DFT results

| formula | space group | system | functional | ionization potential [eV] |
|---|---|---|---|---|
| GeSiSn (100) | Ima2 | hydrogen-terminated film, 6.2 Å thick | DFT-PBE | 4.65 |
| Cd5S3Se2 (010) | Cm | 6.4 Å thick | DFT-PBE | 5.80 |